Calculated properties

## OH adsorbed on Mo(110), 1.12 nm² cell
rev-vdW-DF2 results
remark: at best metastable in rev-vdW-DF2
mean reaction energy per adsorbate for forming the adlayer from H$_2$O(g) and H$_2$(g), at 15.2 nm⁻²: -1.09 eV

## an adlayer of CH on N-terminated ε-TaN(10-11), 1.12 nm² cell
RPBE//rev-vdW-DF2 results
remark: not checked against measurements
mean reaction energy per adsorbate for forming the adlayer from CH$_4$(g) and H$_2$(g), at 0.9 nm⁻²: 0.55 eV
mean reaction energy per adsorbate for forming the adlayer from CH$_4$(g) and H$_2$(g), at 3.6 nm⁻²: 0.60 eV
mean reaction energy per adsorbate for forming the adlayer from CH$_4$(g) and H$_2$(g), at 4.5 nm⁻²: 1.01 eV
mean reaction energy per adsorbate for forming the adlayer from CH$_4$(g) and H$_2$(g), at 5.4 nm⁻²: 1.35 eV
mean reaction energy per adsorbate for forming the adlayer from CH$_4$(g) and H$_2$(g), at 7.1 nm⁻²: 1.74 eV
mean reaction energy per adsorbate for forming the adlayer from CH$_4$(g) and H$_2$(g), at 8.9 nm⁻²: 2.00 eV

## an adlayer of CH3O on Hf/N-terminated HfN(100), 1.03 nm² cell
r2SCAN+rVV10//rev-vdW-DF2 results
remark: not checked against measurements; the surface itself rearranges; lies above a mixture of thinner and denser layers in rev-vdW-DF2; the program warned about an electronic state
average formation energy ΔE$_{form}$ per adsorbed species at 10.7 adsorbates/nm², with gaseous CH$_4$, H$_2$O and H$_2$ as references: -0.59 eV

## OH/t-MoSi$_2$(112), Si-terminated surface, 1.24 nm² cell
optB88-vdW//rev-vdW-DF2 results
remark: not checked against measurements; the surface itself rearranges
mean reaction energy per adsorbate for forming the adlayer from H$_2$O(g) and H$_2$(g), at 6.5 nm⁻²: -1.28 eV
mean reaction energy per adsorbate for forming the adlayer from H$_2$O(g) and H$_2$(g), at 9.7 nm⁻²: -1.17 eV
mean reaction energy per adsorbate for forming the adlayer from H$_2$O(g) and H$_2$(g), at 11.3 nm⁻²: -1.14 eV
mean reaction energy per adsorbate for forming the adlayer from H$_2$O(g) and H$_2$(g), at 12.9 nm⁻²: -1.12 eV

## adsorption layer of CH$_3$CH(CH$_3$)O on the (021) facet of TiSi$_2$ (C49 phase, silicon termination, cell edges a < c < b), 1.36 nm² cell
r2SCAN+rVV10//rev-vdW-DF2 results
remark: not checked against measurements; a forced packing, past saturation; may be far too high, as forms that rebuild the surface were set aside
average formation energy ΔE$_{form}$ per adsorbed species at 7.4 adsorbates/nm², with gaseous CH$_4$, H$_2$O and H$_2$ as references: 2.05 eV

## adlayer of iPr-amd on Si-terminated CoSi2(111), 1.49 nm² cell, iPr-amd: N,N'-diisopropylacetamidinate
rev-vdW-DF2 results
remark: not checked against measurements
average formation energy ΔE$_{form}$ per adsorbed species at 0.7 adsorbates/nm², with gaseous CH$_4$, NH$_3$ and H$_2$ as references: 5.25 eV
average formation energy ΔE$_{form}$ per adsorbed species at 1.3 adsorbates/nm², with gaseous CH$_4$, NH$_3$ and H$_2$ as references: 5.33 eV
average formation energy ΔE$_{form}$ per adsorbed species at 2.0 adsorbates/nm², with gaseous CH$_4$, NH$_3$ and H$_2$ as references: 5.77 eV
average formation energy ΔE$_{form}$ per adsorbed species at 2.7 adsorbates/nm², with gaseous CH$_4$, NH$_3$ and H$_2$ as references: 6.41 eV

## ethylcyclopentadienyl on the Ru(10-11) surface, 0.93 nm² cell
optB88-vdW//rev-vdW-DF2 results
remark: not checked against measurements; a forced packing, past saturation
mean reaction energy per adsorbate for forming the adlayer from CH$_4$(g) and H$_2$(g), at 4.3 nm⁻²: 5.88 eV

## adlayer of tmm on Ru/Si-terminated CsCl-type RuSi(110), 0.97 nm² cell, tmm: trimethylenemethane
r2SCAN+rVV10//rev-vdW-DF2 results
remark: not checked against measurements
mean reaction energy per adsorbate for forming the adlayer from CH$_4$(g) and H$_2$(g), at 1.0 nm⁻²: 3.92 eV
mean reaction energy per adsorbate for forming the adlayer from CH$_4$(g) and H$_2$(g), at 2.1 nm⁻²: 3.94 eV
mean reaction energy per adsorbate for forming the adlayer from CH$_4$(g) and H$_2$(g), at 3.1 nm⁻²: 4.12 eV
mean reaction energy per adsorbate for forming the adlayer from CH$_4$(g) and H$_2$(g), at 4.1 nm⁻²: 4.67 eV
mean reaction energy per adsorbate for forming the adlayer from CH$_4$(g) and H$_2$(g), at 5.1 nm⁻²: 5.20 eV

## NH$_2$ adlayer on the Sc/Si-terminated ScSi(010) surface (c < a < b), 1.16 nm² cell
r2SCAN+rVV10//rev-vdW-DF2 results
remark: not checked against measurements; the surface itself rearranges
mean reaction energy per adsorbate for forming the adlayer from NH$_3$(g) and H$_2$(g), at 8.6 nm⁻²: -1.04 eV
mean reaction energy per adsorbate for forming the adlayer from NH$_3$(g) and H$_2$(g), at 10.3 nm⁻²: -0.93 eV

## an adlayer of SiH on Ni/Si-terminated NiSi(111), 1.16 nm² cell
optB88-vdW//rev-vdW-DF2 results
remark: not checked against measurements; the surface itself rearranges
mean reaction energy per adsorbate for forming the adlayer from SiH$_4$(g) and H$_2$(g), at 11.2 nm⁻²: -0.30 eV

## Ir(111) with an adlayer of C atoms, 1.03 nm² cell
optB88-vdW//rev-vdW-DF2 results
remark: a forced packing, past saturation; lies above a mixture of thinner and denser layers in rev-vdW-DF2
mean reaction energy per adsorbate for forming the adlayer from CH$_4$(g) and H$_2$(g), at 13.6 nm⁻²: 2.99 eV

## adlayer of Me-amd on Al-terminated θ-CuAl2(001), 1.46 nm² cell, Me-amd: N,N'-dimethylacetamidinate
rev-vdW-DF2 results
remark: not checked against measurements; the surface itself rearranges; at best metastable in rev-vdW-DF2; may be far too high, as forms that rebuild the surface were set aside
average formation energy ΔE$_{form}$ per adsorbed species at 4.8 adsorbates/nm², with gaseous CH$_4$, NH$_3$ and H$_2$ as references: 3.96 eV